DFT results

| crystal | space group | system | functional | remark | result |
|---|---|---|---|---|---|
| Mn2FeCoC4 | I-4 | uniaxial strain ∥ [001]: -3.6% | HSE06 | doubtful | average volume per atom 10.2 Å3/atom |
| Al2PAs | P-3m1 | - | PET-OMat-S (machine-learned potential) | - | single-crystal elastic constant C44 19.14 GPa; Poisson's ratio (Voigt–Reuss–Hill average) 0.344; polycrystalline longitudinal sound velocity 5.645 km/s; transverse wave speed cT in a polycrystalline solid 2.753 km/s; elastic Debye temperature θD 354.9 K |
| Sn2Pb2SeTe3 | Cmmm | - | MS2 | - | calculated E_gap 0.00 eV |
| InGa2AlAs4 | I-4 | - | N12-SX | - | calculated Eg (direct) 1.566 eV; reciprocal of the direction-averaged inverse hole effective mass 0.177 m_0 |